{"compound": "GaB2N3", "space_group": "Cmc21", "method": "HSE06", "enthalpy of formation [eV/atom]": -0.9}
{"compound": "Ti2Au2C", "space_group": "R-3m", "method": "r2SCAN", "incompressibility [GPa]": 155}
{"compound": "Ag15Ge2P15N32", "space_group": "P1", "method": "r2SCANh", "theoretical band gap E_g [eV]": 2.6}
{"compound": "MnPdTe", "space_group": "F-43m", "method": "r2SCAN", "enthalpy of formation [eV/atom]": -0.5}
{"compound": "Mg2Mn2Ta2O9", "space_group": "P-3c1", "method": "HSE06", "cell volume per atom [Å³ per atom]": 11}
{"compound": "ThAu2AlSi", "space_group": "P4/nmm", "method": "r2SCAN", "elastic shear modulus [GPa]": 55, "Young's modulus of elasticity [GPa]": 146}
{"compound": "Ag4SnGe3P4H12I8Br4", "space_group": "P1", "system": "carriers: holes", "method": "HSE06 with spin-orbit coupling where it matters, at 300 K", "valence-band DOS effective mass m_d* from HSE06 [m_0]": 0.69}
{"compound": "YbPtInGa", "space_group": "Cmc2_1", "method": "r2SCAN", "theoretical band gap E_g [eV]": 0.0}
{"compound": "Ti2Nb2Sb2N3", "space_group": "P-3m1", "method": "r2SCAN", "magnetic moment [μB per atom]": 0.0}
{"compound": "CuMg7Zn8Be15AlTe32", "space_group": "P-42m", "method": "r2SCAN", "magnetic moment [μB per atom]": 0.0}
{"compound": "NiAl2S3", "space_group": "Cmc2_1", "method": "r2SCAN", "D_calc [g/cm³]": 3.28, "energy relative to competing phases [meV per atom]": 188, "cohesive energy (E_coh) [eV/atom]": 4.30}
{"compound": "La8PdTa6MoO32(010)", "space_group": "P1", "method": "r2SCAN", "surface energy [J/m2]": 1.2}
{"compound": "AlZr3Ti5WO20", "space_group": "P-1", "method": "r2SCAN", "incompressibility [GPa]": 196}
{"compound": "LiSi3As3", "space_group": "P6_3/m", "method": "r2SCAN+rVV10", "enthalpy of formation [eV/atom]": -0.2}
{"compound": "TiSi2O6", "space_group": "C2/c", "method": "HSE06", "theoretical smallest direct gap [eV]": 5.26}
{"compound": "Co4Ge3Sb6Se3", "space_group": "R-3", "method": "r2SCAN+rVV10", "magnetic moment [μB per atom]": 0.0}